DFT results

According to r²SCAN, Cu2ZrSe2S [C2/m] has an energy of formation of -0.94 eV/atom.

According to r²SCAN+rVV10, FeCo4Al [P3m1, no. 156] has an energy of formation of -0.22 eV/atom.